Calculated properties

Calculations on a neutral Ta vacancy defect (v_Ta) in NbTaLiNaO6 (space group R3) (40-atom cell) with GGA-PBE yield a net spin magnetization integrated over the cell of 5 μB and a maximum spin magnetic moment on a single atom of 0.815 μB. With GGA-PBE, we obtain for In-site Ge (Ge_In) in InScO3 (space group R32) (1 in 8) a net spin magnetization integrated over the cell of 0.926 μB and a maximum spin magnetic moment on a single atom of 0.152 μB. Calculations on a neutral W vacancy (site 1 of 4) in WSSe (space group P3m1) (36-atom cell) with DFT-LDA (remark: doubtful) yield a net spin magnetization integrated over the cell of 0.270 μB and a maximum spin magnetic moment on a single atom of 0.058 μB. With r2SCAN meta-GGA, we obtain for Cu substituting for Zr in HfZrO4 (space group Cmmm) (1 in 4) (remark: doubtful: the moment doesn't fit the electron count, so bands are partly filled on this k-mesh) a net spin magnetization integrated over the cell of 1.475 μB and a maximum spin magnetic moment on a single atom of 0.752 μB. With SCAN, we obtain for neutral Bi on the Se site (Bi_Se) (site 3 of 3) in nevskite (BiSe) (36-atom cell) (remark: doubtful) a net spin magnetization integrated over the cell of 0.000 μB and a maximum spin magnetic moment on a single atom of 0.000 μB. Calculations on a neutral As vacancy (next to 4 Al) in In2Al3As5 (space group Cm) (30-atom cell) with revTPSS (remark: doubtful: the moment doesn't fit the electron count, so bands are partly filled on this k-mesh) yield a net spin magnetization integrated over the cell of 0.573 μB and a maximum spin magnetic moment on a single atom of 0.065 μB. Calculations on C-site As (As_C) in 3C-SiC (1 in 27) with GGA-PBEsol (remark: doubtful) yield a net spin magnetization integrated over the cell of 0.234 μB and a maximum spin magnetic moment on a single atom of 0.002 μB. With GGA-PBE, we obtain for Al-site Zn (Zn_Al) in VAlO4 (space group I-4m2) (1 in 5) a net spin magnetization integrated over the cell of 1 μB and a maximum spin magnetic moment on a single atom of 0.141 μB.